Calculated properties

When Ir(CH₂CHCH₂)(CO)₂(ads) → Ir(CH₂CHCH₂)(CO)(ads) + CO(ads) on IrSi(011) with Si termination, axes b < a < c is calculated with rev-vdW-DF2 (remark: this method puts whole depositions too far uphill), the reaction energy at infinite separation of the adsorbed species is -0.24 eV.

We ran r2SCAN-D4//ωB97X-D3(BJ) on the gas-phase electron-impact dissociative ionization e + Si₂Br₆ → SiBr₃SiBr₂⁺ + Br + 2e (parent molecule: hexabromodisilane) (remark: not checked against measurements) and found that its 0 K thermochemical limit for the reaction is 11.09 eV.

When an O vacancy near the interface of amorphous Al₂O₃ on bixbyite In₂O₃(001) (1.9 Å into the amorphous Al2O3 from interface 1, at a site bonded to 3 Al, Fermi level at the VBM of bixbyite In2O3, against O2 molecules) is calculated with r²SCAN (remark: one site in one model; includes a wider rearrangement of the stack; not converged with the cell's size; a lower structure may be missing; not checked against measurements), the defect formation energy in charge state +2 is -1.03 eV.

When a Hf atom (in C8H21HfO4; bonded to 4 O, and to 2 O of the surface) of reacted Hf(OEt)4 (turned into C8H21HfO4 (with H from the slab, on O)) on α-cristobalite SiO₂(101) surface with 4.9 single silanol groups per nm² (surface coverage 0.61 nm⁻²) is calculated with r2SCAN ΔSCF on r2SCAN+rVV10 geometries (remark: its lab check passed, but had no case like this; its calibration, in a metal, may not carry over; other products may be lower; less sure for a transition metal in a compound), the hafnium 4f7/2 ionisation energy referred to the adsorbate-free surface's vacuum level after calibration against a single measured line is 21.39 eV.

When a Ga atom (bonded to 4 O; 2.75 Å from the defect) at an O vacancy holding one H (charge +1; as H on metal; the missing O was bonded to 1 In, 1 Ga and 1 Zn; nearest metals Zn at 2.0 Å, Ga at 2.0 Å, In at 2.5 Å, Ga at 2.7 Å and Ga at 3.1 Å) in amorphous InGaZnO4 is calculated with LAK on r2SCAN geometries (remark: such values missed their lab check; a learned potential made the glass), the ⁷¹Ga NMR quadrupolar coupling parameter C_Q is -17.2 MHz.

When the gas-phase reaction AlH2(N(CH3)2) → AlH(N(CH3)2) + H is calculated with a collision-limit estimate on PBE0-D3(BJ) with Lindemann falloff (remark: not checked against measurements), the log₁₀ kub (s⁻¹), upper bound at T = 300 °C and p(N₂) = 100 Pa is -13.8.

When the gas-phase dissociation MoF2(NH2)⁺ → MoF(NH2)⁺ + F is calculated with ωB97M-V//ωB97X-D3(BJ) (remark: not checked against measurements), the reaction energy for dissociation at 0 K is 4.80 eV.

When the reaction 4/3 CoAl(s) + [CoCl2]2(g) → 10/3 Co(s) + 2/3 [AlCl3]2(g) is calculated with RPBE//rev-vdW-DF2 (remark: this method missed its lab check, putting depositions too far uphill), the electronic reaction energy ΔEr is -3.78 eV, the Gibbs reaction energy at 200 °C, all gases at 1 bar each is -3.26 eV, the Gibbs reaction energy at 300 °C, all gases at 1 bar each is -3.15 eV and the Gibbs reaction energy at 400 °C, all gases at 1 bar each is -3.05 eV.

We ran rev-vdW-DF2//PBE0-D3(BJ) on the gas-phase reaction Ti(C6H6)2 → Ti(C6H6) + C6H6 (remark: not checked against measurements; a ground state's spin is unsure) and found that its reaction enthalpy at 298 K is 327.4 kJ/mol.

When orthorhombic ScGe₂ in Cmcm, no. 63 ((011) surface orientation, in-plane transport direction orthogonal to [100], no grain boundaries, purely diffuse surface scattering) is calculated with r2SCAN + a Boltzmann size-effect model (remark: not checked against measurements; its bulk resistivity comes from a calculation that missed its lab check), the thin-film resistivity at 295 K and 5 nm thickness is 52.5 uOhm cm, the thin-film resistivity at 295 K and 10 nm thickness is 41.3 uOhm cm and the thin-film resistivity at 295 K and 20 nm thickness is 35.5 uOhm cm.

We ran ωB97M(2)//PBE0-D3(BJ) on the gas-phase reaction RuBr3 + H2 → RuHBr2 + HBr (remark: not checked against measurements) and found that its reaction enthalpy at 298 K is 40.7 kJ/mol.

We ran PBEsol on Al at the Σ13 (431)[-111] symmetric tilt grain boundary in fcc Cu (one solute atom per 0.98 nm²) (remark: only its sign in r2SCAN was checked against measurements) and found that its change in Griffith work of interfacial separation per solute atom (Rice-Wang, negative if embrittling), solute at the energetically preferred site on either fracture surface is 0.07 eV.